* Cu6Pt3Ni2Co (C2/m, monoclinic): HSE06 (remark: doubtful) formation energy -0.12 eV atom⁻¹